Simulation summary

Zr2PdZn3In2 intermetallic (P-4m2) | PBEsol | frequency of the lowest Γ-point optical mode (negative values denote imaginary frequencies) 23.97 1/cm
Ni3Sn4 (C2/m) | PET-OMat-S (machine-learned potential) | frequency of the lowest Γ-point optical mode (negative values denote imaginary frequencies) 92.67 1/cm